Computed values

HSE06-D3(BJ)//r2SCAN+rVV10 run on α-cristobalite SiO2(101) with 4.9 single silanols per nm², reaction O-AlH2(NMe3)* + H2O → O-AlH(OH)(NMe3)* + H2 (co-reactant's ligand exchange; following O-H* + AlH3(NMe3) → O-AlH2(NMe3)* + H2; the grafted Al is bonded to one O of the surface), 1.63 nm² cell (remark: r2SCAN+rVV10 missed its lab check on barriers; a higher saddle may lie on the way) finished: activation barrier (from the adsorbed state) = 0.63 eV, transition-state energy (relative to the separated reactants) = -0.13 eV, reverse barrier (from the adsorbed products) = 1.35 eV